DFT results

Crystal	Case	Theory	Remark	Vertical defect level above the valence band edge of amorphous ZrO₂, charge state +2 to +1 [eV]	Ionic relaxation energy in charge state +1 after a vertical transition from charge state +2 [eV]	Vertical defect level above the valence band edge of amorphous ZrO₂, charge state +1 to +2 [eV]	Ionic relaxation energy in charge state +2 after a vertical transition from charge state +1 [eV]	ΔQ between the relaxed geometries of charge states +2 and +1 [amu^½ Å]
V_O near the a-ZrO₂/a-Al₂O₃ interface	site in the amorphous ZrO₂ film, 0.6 Å off interface 2, bonds to 1 aluminum and 3 zirconium	hybrid DFT (HSE06)	one site in one model; a metastable level; a nearby site is lower; a lower state of another sort isn't counted; a lower structure may be missing; this method missed its lab check; includes rebonding	4.91	1.36	1.90	1.65	11.9